compound	space group	system	functional	M_tot per cell [Bohr magnetons]	maximum local spin moment [Bohr magnetons]
monoclinic ordered Ge1.5Si1.5N4	Cc, #9	neutral vacancy on the nitrogen sublattice (V_N) (site 4 of 8), calculated in a cell of 28 atoms	MS2	1	0.136